Calculated properties

| Formula | Space group | Case | Method | Remark | Result |
|---|---|---|---|---|---|
| cubic HfSr$_6$O$_8$ | Fm$\bar{3}$m, cubic | (210)-oriented surface, O termination above 2 Sr (out of Sr$_4$O$_2$) and O, from the bulk band edges | hybrid DFT (HSE06) | - | valence band maximum below the vacuum level 4.76 eV |
| monoclinic C$_3$H$_4$KN$_7$O | P2$_1$, monoclinic | (10$\bar{1}$)-oriented surface, half a plane of H termination above CN$_2$ | r2SCAN+rVV10 | - | vertical relaxation of surface hydrogen (negative towards the centre of the slab) -0.03 Å |
| HP-clinoenstatite MgSiO$_3$ | - | H$_{\mathrm{i}}$ defect, in the growth that favours it most | r2SCAN with HSE06 band edges | further charges may be stable | E$_{form}$ (E$_F$ at midgap) 1.23 eV |
| triclinic NaAuI$_4$O$_{12}$ | P1, triclinic | V$_{\mathrm{Na}}$ defect | r2SCAN with HSE06 band edges | - | unpaired-spin count for q = +1 0.00; unpaired-spin count for q = 0 1; unpaired-spin count for q = -1 0.00 |
| Y2ZnO4 | C2/m | Mg on Y's site, site 4i at 0.11 0 0.45 | r2SCAN with HSE06 band edges | - | acceptor ionization energy (0/−) 1.18 eV; (0/−) thermodynamic transition level below the conduction band edge 3.45 eV |
| monoclinic Al$_2$Ge$_2$O$_7$ | C2/c, monoclinic | Al$_{\mathrm{Ge}}$ defect | r2SCAN with HSE06 band edges | - | unpaired-spin count for q = +1 0.00; unpaired-spin count for q = 0 1; unpaired-spin count for q = -1 0.00 |
| tetragonal Co$_3$Fe | P4/mmm, tetragonal | (100)-oriented surface, FeCo termination above 2 Co | DFT (r2SCAN) | - | electron work function 3.79 eV |
| hexagonal CdCuPr | P$\bar{6}$2m, hexagonal | (11$\bar{2}$1)-oriented surface, half a plane of CuCd termination above Pr | DFT (r2SCAN) | - | electron work function 3.46 eV |
| triclinic Ga$_{27}$As$_{26}$N | P1, triclinic | Mg$_{\mathrm{Ga}}$ defect, site 1a at 0.7 0.38 0.38 | r2SCAN with HSE06 band edges | - | acceptor ionization energy (0/−) 0.02 eV; (0/−) thermodynamic transition level below the conduction band edge 1.04 eV |
| rhombohedral Sb$_2$SeS$_2$ | R$\bar{3}$m, rhombohedral | (0001)-oriented surface, S termination above Sb, from the bulk band edges | hybrid DFT (HSE06) | - | valence band maximum below the vacuum level 5.94 eV |
| trigonal V$_{10}$Si$_6$C | P$\bar{3}$1m, trigonal | (0001)-oriented surface, 2 V termination above V$_3$Si$_3$ and, on the other side, V$_3$Si$_3$ termination above V$_2$C | DFT (r2SCAN) | - | average surface energy of the two slab faces 2.30 J/m2; isotropic part of the mean tensile surface stress 1.4 N/m |
| Pd4Te3Br4 | P-1 | - | r2SCAN+rVV10 | - | 1L electron affinity 5.34 eV; layer height h from lowest to highest nucleus 7.23 Å; basal spacing of the crystal 6.86 Å; distance of closest approach between atoms of different layers 3.27 Å |